Simulation summary

Task: estimate the B1WC result for trigonal HgSnS₂ (P3̄m1).
Answer: calculated band gap 0.73 eV

Task: estimate the mBEEF result for Pt3ZrTeSe7 (P3m1) (at 2 GPa).
Answer: calculated band gap 0.00 eV

Q: What does hybrid DFT (HSE06) give for orthorhombic ordered PbS₀.₅Te₀.₅ (Fddd) (I41/amd site ordering)?
A: The calculated band gap is 0.77 eV.

Task: estimate the DFT (LDA) result for Nb3MoCo2Cu2 (P4mm).
Answer: calculated band gap 0.00 eV

Task: estimate the r2SCAN+D3(BJ)-ATM result for monoclinic TaHf₂Te₆ (C2/m).
Answer: calculated band gap 0.00 eV

Q: What does hybrid DFT (HSE06) give for rhombohedral Zr₃Si₃N₈ (R3)?
A: The calculated band gap is 3.61 eV.

Task: estimate the DFT-PBEsol result for orthorhombic Ni₃Sr₄P (Pmm2).
Answer: calculated band gap 0.00 eV

Q: What does MS-PBEl give for rhombohedral tantalum(IV) sulfide (R3̄m) (uniaxial [0001] strain of +2%)?
A: The calculated band gap is 0.00 eV.

Task: estimate the DFT-PBEsol result for orthorhombic Pd₂BaSi (Pmmn).
Answer: calculated band gap 0.00 eV

Q: What does hybrid DFT (HSE06) give for Mn2Al (I4/mmm)?
A: The calculated band gap is 0.00 eV.

Task: estimate the hybrid DFT (HSE06) result for monoclinic SnBePSb (Cc).
Answer: calculated band gap 0.65 eV

Q: What does optPBE-vdW give for monoclinic V₂FeS₆ (C2/m) (uniaxial [010] strain of -1%)?
A: The calculated band gap is 0.00 eV.

Task: estimate the hybrid DFT (HSE06) result for triclinic CsBH₂F₂ (P1).
Answer: calculated band gap 6.79 eV

Q: What does hybrid DFT (HSE06) give for trigonal Al₃Co₄Ni₂ (P3̄m1) (at the lattice parameters of Ti₂Co₄Al₃)?
A: The calculated band gap is 0.00 eV.

Task: estimate the DFT (LDA) result for tetragonal CuIrTi₂Hf₂ (P4/mmm) (ε_biax = -3.6% in the (001) plane).
Answer: calculated band gap 0.00 eV

Q: What does hybrid DFT (HSE06) give for PbNiC2O6 (R-3m) (remark: doubtful: two programs disagree under PBEsol)?
A: The calculated band gap is 4.39 eV.